We ran LDA on a tin-for-gallium substitution (SnGa) (site 2 of 8) in Ga8Se5S3 in P3m1, No. 156 (1 in every 24 substituted) (remark: doubtful: it includes the strain energy of another functional's geometry) and found that its ΔE_sub is 1.5 eV.
When a palladium-for-platinum substitution (PdPt) (5-fold site) in LaPt2Ga in Pnma, No. 62 (1 in every 16 substituted) is calculated with PET-MAD-S 1.6 (machine-learned potential), the ΔE_sub is 0.4 eV.
When a nickel-for-cobalt substitution (NiCo) in Co2In3 in P-3m1, No. 164 (1 in every 12 substituted) is calculated with GGA-PBEsol, the ΔE_sub is -0.6 eV.
We ran r2SCAN+D3(BJ)-ATM on Al substituting for B (site 2 of 2) in Ca4LuB3O10 in Cm (1 in 6) and found that its ΔE_sub is 0.4 eV.
We ran LDA on a sulfur-for-carbon substitution (SC) in titanium aluminum carbide 312 MAX phase (1 in every 16 substituted) (remark: doubtful: it includes the strain energy of another functional's geometry) and found that its ΔE_sub is -0.5 eV.
When a germanium-for-titanium substitution (GeTi) in 1T-titanium disulfide in P-3m1, No. 164 (1 in every 9 substituted) is calculated with rVV10, the ΔE_sub is 3.9 eV.
When a germanium-for-aluminum substitution (GeAl) (site 1 of 2) in YInAl4N6 in Cm, No. 8 (1 in every 12 substituted) is calculated with LDA (remark: doubtful: it includes the strain energy of another functional's geometry), the ΔE_sub is 3.7 eV.
We ran HSE on a scandium-for-calcium substitution (ScCa) in CaZnHf2N4 in Cmcm, No. 63 (1 in every 4 substituted) (remark: doubtful: it includes the strain energy of another functional's geometry) and found that its ΔE_sub is -0.4 eV.